monoclinic ZnBeGe2N4 (Pc) was studied in r2SCAN+rVV10, where its total magnetic moment per atom equals 0.00 μ_B/atom.
Within r²SCAN, rhombohedral calcium carbonate (CaCO3) (R32) is found to have a static dielectric constant of 7.8. In the lab, CaCO3 (calcite, R-3c) shows a static permittivity of 8 (300 K).
Within r²SCAN, K2CaSiO4 (I-4) is found to have a volume per atom of 16.5 A^3/atom.
Within r²SCAN, trigonal LiScZnP2 (P3m1) is found to have a high-frequency relative permittivity of 13.30, a frequency of the softest optical mode at the Brillouin-zone center of 130 cm-1 and a maximum zone-center phonon frequency with LO-TO splitting of 461 cm-1.